Simulation summary

Compound; Symmetry; Case; Method; Remark; Result
the reaction Ru(CH3)Cl3* + H* → RuCl3* + CH4* on Al/Ru-terminated RuAl(110); -; -; rev-vdW-DF2; "this method missed its lab check; the saddle is only one stage's, and another may be higher; DFT didn't follow the whole path"; E_act vs. separately adsorbed reactants 0.93 eV
amorphous InGaO_x (In/Ga = 2/1); -; O atom (bonded to 2 In and 2 Ga at 1.88 to 2.41 Å), quenched structure 5, no defects; HSE06 on r2SCAN geometries; "such values missed their lab check; a learned potential made the glass"; nuclear quadrupole coupling constant C_Q of ¹⁷O 2.36 MHz
gas-phase abstraction pathway from Si(CH3)4 + Br to Si(CH2)(CH3)3 + HBr; -; -; collision-limit rate theory on CCSD(T)//ωB97X-D3(BJ); "this method's rates of abstraction were about tenfold off measurements; no saddle was found, and the real rate may be far lower"; "log10 k∞ at 100 °C (upper limit, k∞ in cm³ molecule⁻¹ s⁻¹) -14.6; log10 k∞ at 200 °C (upper limit, k∞ in cm³ molecule⁻¹ s⁻¹) -12.8; log10 k∞ at 300 °C (upper limit, k∞ in cm³ molecule⁻¹ s⁻¹) -11.7; log10 k∞ at 400 °C (upper limit, k∞ in cm³ molecule⁻¹ s⁻¹) -10.9"
the aqueous cleavage of the Ge-Ge bond of GeH2(GeH3)-GeH3 (a cluster model of germanium) by OH⁻; -; 2 further explicit waters, etchant at 1 mol/L, direct path with no adduct; r2SCAN-D4/SMD//B3LYP-D4; "this method missed its lab check; ωB97M-V's barriers for Ge and SiGe are far above those from measured etch rates"; "Gibbs energy of activation at 25 °C taken as the largest increase from the reactants or any preceding minimum 83.7 kJ/mol; log10 of the pseudo-first-order Eyring rate constant per bond in s⁻¹ at 25 °C and 1 mol/L etchant -1.9"
diamond (C); -; substitutional beryllium impurity paired with a hydrogen interstitial defect (Be_C–H_i), lowest-energy structure taken separately for each charge; DD-r2SCAN; -; "acceptor ionization energy (1-/0) 0.91 eV; d(ET − EV)/dp, 0/-1 level -2 meV/GPa; pressure coefficient of EC − ε(0/-1) 8 meV/GPa"
N-terminated ε-TaN(10-11) with Mg in place of one N atom 2.4 Å below the surface; -; Mg displaced from the lattice site after relaxation; RPBE on rescaled rev-vdW-DF2 geometries; "the same calculation in rev-vdW-DF2 missed its lab check on pure metals; metastable, as the impurity lies over 1 eV lower away from the site"; substitution energy E_sub, Mg on N site, μ_Mg = μ(bulk Mg), μ_N = μ(NH3, gas) − 3/2 μ(H2) 7.60 eV
the aqueous oxidation of the Ge-Si bond of GeH(SiH3)(OH)-SiH3 (a cluster model of SiGe) by H2O2 with HCl; -; 3 further explicit waters, etchant at 1 mol/L, its parts already together, multistep oxidation; PBE0-D3(BJ)/SMD//B3LYP-D4; this method missed its lab check; "ΔG(separated reactants → reactant complex) at 25 °C 7.8 kJ/mol; Gibbs activation energy ΔG‡ of TS1 measured from the separate reactants (2 H transfers with formation of the Si-O bond, 25 °C) 74.9 kJ/mol; free energy of INT1 (bond still intact) relative to isolated reactants at 25 °C 63.6 kJ/mol; G(TS2) − G(separated reactants) for the Ge–Si bond-breaking step at 25 °C 88.6 kJ/mol; Gibbs energy of the second reaction intermediate referenced to the infinitely separated reactants (after bond scission, with no group in its place, 25 °C) 57.5 kJ/mol; Gibbs energy of the third transition state relative to the separated reactants (Ge-O forms, O-O breaks and H transfer, 25 °C) 88.2 kJ/mol"
amorphous InZnO_x (In/Zn = 1/1); -; In atom (bonded to 5 O at 2.04 to 2.33 Å), quenched structure 7, no defects; HSE06 on r2SCAN geometries; "such values missed their lab check, which had only other elements; a learned potential made the glass"; ¹¹⁵In C_Q 250 MHz
beta-Ga2O3; C2/m; Mn on Ga's site, octahedral Ga site, neutral, 4 unpaired electrons, 1e20 defects/cm³, averaged over directions; HSE06 (partly with r2SCAN force constants) + T-matrix and Boltzmann transport; "the same calculation in r2SCAN missed its lab check; leaves out scattering by the defect's spin or reorientation"; "phonon heat conductivity at a temperature of 200 K 25.4 W/(m K); phonon heat conductivity at a temperature of 400 K 11.3 W/(m K); phonon heat conductivity at a temperature of 600 K 7.38 W/(m K)"
amorphous Al2O3 surface with 7.2 fluorine atoms per square nanometer; -; etch step *AlF + *O + HF(g) + HF(g) → *AlF-F + *O-H + HF(g) (HF splitting its H-F bond over AlF and O, with a second HF as the proton's relay), one Al at the site, coordinated before reaction to one F (1.78 Å) and four O (1.80, 1.88, 1.88, 1.88 Å), cell area 1.11 nm²; rev-vdW-DF2//r2SCAN+rVV10; "not checked against measurements; a higher saddle may lie on the way; a lower path may exist; one patch of a glass that a learned potential made; one site of one small amorphous model; the surface is metastable, as it has a lower form"; "activation barrier relative to the adsorbed reactants 0.52 eV; transition-state energy relative to the separated reactants -1.48 eV; backward barrier from the surface-bound products 0.35 eV"
P21/c HfO2 with 9.38% of the cations replaced by Y and 9.38% by V; -; zero pressure, one Hf26Y3V3O64 SQS; r2SCAN+rVV10; -; "direction-averaged clamped-strain static permittivity 21.5; lowest principal clamped static permittivity ε^S 16.9; intermediate principal low-frequency dielectric constant at constant strain, ionic plus electronic 22.9; largest principal static relative permittivity ε^S 24.9"
monoclinic HfO2; -; scandium-on-hafnium substitution paired with a titanium-on-hafnium substitution (ScHf–TiHf), charge 0, spin 1/2, about C1 symmetry, nucleus: O with 3 Hf at 2.05 to 2.20 Å, 2.6 Å from the atom with the most spin; r2SCAN on HSE06 geometries; a lower, rearranged state exists; "nuclear quadrupole coupling constant of ¹⁷O -2.13 MHz; ∫(ρ↑ − ρ↓) dV over the atom's Voronoi cell 0.108 electrons"
3C-CSi; -; antisite silicon on the carbon sublattice (SiC), 3C polytype, charge +1, spin 1/2, about Cs symmetry, nucleus: C with 4 Si at 1.85 to 1.91 Å, 3.15 Å from the atom with the most spin, mean of 2 alike; HSE06; -; "¹³C hyperfine tensor eigenvalue with the smallest absolute value 4.05 MHz; intermediate-magnitude principal value of the ¹³C hyperfine tensor 4.44 MHz; A(¹³C) principal value (largest in magnitude) 27.3 MHz; core-polarization correction to the ¹³C Fermi-contact hyperfine coupling -8.49 MHz"
abstraction saddle point of the gas-phase reaction Ti(CH3)Cl3 + OH → Ti(CH2)Cl3 + H2O; -; doublet-state reaction; ωB97X-D3(BJ); -; "absolute value of the imaginary frequency 1046 1/cm; Hirshfeld charge of the first reactant fragment 0.05 e; integrated spin density on the atoms of reactant 1 0.36"
SiHCl3 adsorbed on Si-terminated NbSi2(10-12) precovered with 11.7 F per nm²; -; 1.53 nm² cell; rev-vdW-DF2; "the surface itself rearranges; the layer rearranges into a lower form than its reference; may include a further rebuilding of the surface"; "d_max(Cl-Si) within the adsorbate 2.06 angstrom; Si–H bond length in the adsorbate 1.48 angstrom"
amorphous InGaZnO_x (In/Ga/Zn molar ratio 2/3/1); -; "O atom (bonded to 2 In and 1 Ga; 3.56 Å from the defect) at interstitial H (charge -1; as H on metal; nearest metals Zn at 1.7 Å, Ga at 2.0 Å, In at 2.2 Å, In at 2.3 Å and Zn at 2.9 Å)"; HSE06 on r2SCAN geometries; "such values missed their lab check; a learned potential made the glass; usually not the lowest form at this charge"; nuclear quadrupole coupling constant C_Q of ¹⁷O 3.83 MHz